Computed values

gaseous Nb(NtBu)(OH)⁺, doublet, cation of: (tert-butylimido)(hydroxo)niobium; ωB97X-D3(BJ); Hirshfeld charge on the Nb atom: 1.08 e; Hirshfeld charge on the tert-butylimido ligand: 0.00 e; Hirshfeld charge on the hydroxo ligand: -0.08 e; Hirshfeld spin population on the Nb atom: 1.02; Hirshfeld spin population on the tert-butylimido ligand: -0.03; Hirshfeld spin population on the hydroxo ligand: 0.01
gaseous Nb(OMe)3⁺, doublet, cation of: trimethoxoniobium; ωB97X-D3(BJ); Hirshfeld charge on the Nb atom: 1.05 e; Hirshfeld charge on each methoxo ligand: -0.02 e; Hirshfeld spin population on the Nb atom: 0.98; Hirshfeld spin population on each methoxo ligand: 0.01
gaseous NbCl2⁻, triplet, anion of: niobium dichloride; ωB97X-D3(BJ) (remark: a ground state's spin is unsure); Hirshfeld charge on the Nb atom: -0.23 e; Hirshfeld charge on each Cl atom: -0.39 e; Hirshfeld spin population on the Nb atom: 1.99; Hirshfeld spin population on each Cl atom: 0.01
gaseous NbF2Cl2⁺, singlet, cation of: dichlorodifluoroniobium; ωB97X-D3(BJ); Hirshfeld charge on the Nb atom: 1.15 e; Hirshfeld charge on each F atom: -0.13 e; Hirshfeld charge on each Cl atom: 0.06 e
gaseous NbS⁺, triplet, cation of: niobium monosulfide; ωB97X-D3(BJ); Hirshfeld charge on the Nb atom: 1.07 e; Hirshfeld charge on the S atom: -0.07 e; Hirshfeld spin population on the Nb atom: 2.19; Hirshfeld spin population on the S atom: -0.19
gaseous NbO(NH2), name: amidooxoniobium; ωB97X-D3(BJ); Hirshfeld charge on the Nb atom: 0.60 e; Hirshfeld charge on the O atom: -0.43 e; Hirshfeld charge on the amido ligand: -0.17 e; Hirshfeld spin population on the Nb atom: 1.95; Hirshfeld spin population on the O atom: 0.01; Hirshfeld spin population on the amido ligand: 0.05
gaseous NbCl4, name: niobium tetrachloride; ωB97X-D3(BJ); Hirshfeld charge on the Nb atom: 0.67 e; Hirshfeld charge on each Cl atom: -0.17 e; Hirshfeld spin population on the Nb atom: 0.79; Hirshfeld spin population on each Cl atom: 0.05
gaseous NbH3⁺, doublet, cation of: niobium trihydride; ωB97X-D3(BJ); Hirshfeld charge on the Nb atom: 1.19 e; least positive Hirshfeld charge on one H atom: -0.07 e; most positive Hirshfeld charge on one H atom: -0.06 e; Hirshfeld spin population on the Nb atom: 1.00; lowest Hirshfeld spin population on one H atom: -0.01; highest Hirshfeld spin population on one H atom: 0.00
gaseous NbI⁻, sextet, anion of: niobium monoiodide; ωB97X-D3(BJ) (remark: a ground state's spin is unsure); Hirshfeld charge on the Nb atom: -0.50 e; Hirshfeld charge on the I atom: -0.50 e; Hirshfeld spin population on the Nb atom: 4.85; Hirshfeld spin population on the I atom: 0.15
gaseous NbFCl4, name: tetrachlorofluoroniobium; ωB97X-D3(BJ); Hirshfeld charge on the Nb atom: 0.81 e; Hirshfeld charge on the F atom: -0.24 e; least positive Hirshfeld charge on one Cl atom: -0.19 e; most positive Hirshfeld charge on one Cl atom: -0.12 e
gaseous NbO(NH2)2⁺, singlet, cation of: diamidooxoniobium; ωB97X-D3(BJ); Hirshfeld charge on the Nb atom: 1.24 e; Hirshfeld charge on the O atom: -0.29 e; Hirshfeld charge on each amido ligand: 0.03 e
gaseous NbOBr2⁺, singlet, cation of: dibromooxoniobium; ωB97X-D3(BJ); Hirshfeld charge on the Nb atom: 1.11 e; Hirshfeld charge on the O atom: -0.24 e; Hirshfeld charge on each Br atom: 0.06 e
gaseous NbO(NH2)2, name: diamidooxoniobium; ωB97X-D3(BJ); Hirshfeld charge on the Nb atom: 0.76 e; Hirshfeld charge on the O atom: -0.44 e; Hirshfeld charge on each amido ligand: -0.16 e; Hirshfeld spin population on the Nb atom: 0.98; Hirshfeld spin population on the O atom: 0.00; Hirshfeld spin population on each amido ligand: 0.01